{"formula": "GaN", "case": "Sn(Ga)–H(i) pair, ground-state structure at each charge state q", "xc": "HSE06", "remark": "not checked against measurements", "change in defect formation energy at -1.5% volumetric strain under hydrostatic deformation, charge state 0 [meV]": 178, "change in defect formation energy at +1.5% volumetric strain under hydrostatic deformation, charge state 0 [meV]": -171, "ΔE_form (-2% biaxial strain, (001) plane, q = 0) [meV]": 306, "ΔE_form (+2% biaxial strain, (001) plane, q = 0) [meV]": -293, "E_form(ε = -1%) − E_form(ε = 0), uniaxial σ ∥ [100], q = 0, lowest-energy orientation [meV]": 47, "E_form(ε = +1%) − E_form(ε = 0), uniaxial σ ∥ [100], q = 0, lowest-energy orientation [meV]": -59}
{"formula": "alpha-quartz SiO2", "sg": "P3221", "case": "Zr(Si)–F(i) pair, ground-state structure at each charge state q", "xc": "HSE06", "remark": "not checked against measurements", "shift of the defect formation energy on -1.5% hydrostatic volume change, q = -1, Fermi level pinned at the valence band maximum [meV]": 151, "E_form(ε_biax = -2%) − E_form(ε_biax = 0), (001) plane, q = -1, EF = EV [meV]": 475, "change in defect formation energy at -1% strain under uniaxial stress along [100] for charge state -1, most favorable orientation, Fermi level at the VBM [meV]": 71}